Computed values

MACE-MPA-0 (machine-learned potential) run on Sn₂Ge₅C in Pm, no. 6, neutral vacant tin site (next to 3 Ge and 1 Sn), 32-site supercell, all Δμ = 0 relative to the elemental phases finished: E_form = 0.60 eV
PET-OMat-S (machine-learned potential) run on AuSn3Sb2 in I4/mmm, neutral Au vacancy, 30-atom cell, from the pure elements finished: E_form = 0.69 eV